Formula  Symmetry  Case  Method  Remark  Result
cubic aluminum  Fm-3m, No. 225  Ti randomly substituted for Al, defect-to-lattice-site ratio 2.9:100, frozen ions, orientationally averaged  PBEsol + Kubo-Greenwood  -  electrical resistivity in the T → 0 limit 14.1 uOhm cm; ratio of residual resistivity ρ0 to defect content 4.9 μΩ cm per % of sites
cubic scandium trialuminide  Pm-3m, No. 221  Hf randomly substituted for Sc, c = 2.9/100 per lattice site, or 12% relative to Sc sites only, static ions, directional average  PBEsol + Kubo-Greenwood  over 15% unsure, as the sampled cells differ; the extrapolation to zero broadening is over 20% unsure  electrical resistivity in the T → 0 limit 3.7 uOhm cm; ratio of residual resistivity ρ0 to defect content 1.3 μΩ cm per % of sites
CoAl  Pm-3m  randomly placed Al atoms on Co sites, 11.8 per 100 lattice sites, or 24% of the Co sites, begun with parallel moments, atoms at rest, averaged over directions, two spin channels in parallel  LDA + Kubo-Greenwood on PBEsol geometries  spin mixing could raise it; functionals differ widely on it  electrical resistivity in the T → 0 limit 94.7 uOhm cm; ratio of residual resistivity ρ0 to defect content 8.0 μΩ cm per % of sites
tetragonal copper dialuminide  I4/mcm, No. 140  Ir randomly substituted for Cu, c = 11.9/100 per lattice site, or 36% relative to Cu sites only, static ions, directional average  LDA + Kubo-Greenwood on PBEsol geometries  -  electrical resistivity in the T → 0 limit 30.9 uOhm cm; ratio of residual resistivity ρ0 to defect content 2.6 μΩ cm per % of sites
amorphous Ni54Al36N10  -  melt-quenched, begun with parallel moments, atoms at rest, two spin channels in parallel  r2SCAN + Kubo-Greenwood on PBEsol geometries  the same calculation in PBEsol missed its lab check on glasses; spin mixing could raise it; this functional tends to overestimate metals' moments; a learned potential made the glass  resistivity at 0 K 152 uOhm cm
cubic molybdenum  Im-3m, No. 229  Ar randomly substituted for Mo, defect-to-lattice-site ratio 3.0:100, frozen ions, orientationally averaged  LDA + Kubo-Greenwood on PBEsol geometries  -  electrical resistivity in the T → 0 limit 25.0 uOhm cm; ratio of residual resistivity ρ0 to defect content 8.3 μΩ cm per % of sites
hexagonal ruthenium  P63/mmc, No. 194  W randomly substituted for Ru, defect-to-lattice-site ratio 3.1:100, frozen ions, orientationally averaged  r2SCAN + Kubo-Greenwood on PBEsol geometries  -  electrical resistivity in the T → 0 limit 4.7 uOhm cm; ratio of residual resistivity ρ0 to defect content 1.5 μΩ cm per % of sites
orthorhombic dicobalt silicide  Pnma, No. 62  Co randomly substituted for Si, defect concentration 12.0 per 100 sites overall, 36% on the Si sublattice, FM starting configuration, frozen lattice, orientationally averaged, 1/ρ = 1/ρ_↑ + 1/ρ_↓  PBEsol + Kubo-Greenwood  may be somewhat high, as the method gives the perfect crystal a resistivity too; spin mixing could raise it; unreliable and perhaps mostly an artifact, as the method gives even the perfect crystal a sizable resistivity; the host has few or slow carriers, so it may be off severalfold; functionals differ widely on it; any ferromagnetism of this host is weak, and may not be real  electrical resistivity in the T → 0 limit 79.8 uOhm cm; ratio of residual resistivity ρ0 to defect content 6.7 μΩ cm per % of sites